NiAg (Cmmm) by PBEsol => ρ 10.12 g/cm3, mean NN distance 2.600 Å, unit-cell edge length a 2.810 Å, cell length b 4.448 Å, lattice parameter c 4.375 Å, mean bond length between the Ni site and its 10 nearest neighbours 2.654 Å
In₅P₄As (Imm2) by PBE => ρ 4.745 g/cm3, mean NN distance 2.589 Å, unit-cell edge length a 4.247 Å, cell length b 21.23 Å, lattice parameter c 5.999 Å, mean bond length between the In site and its 4 nearest neighbours 2.600 Å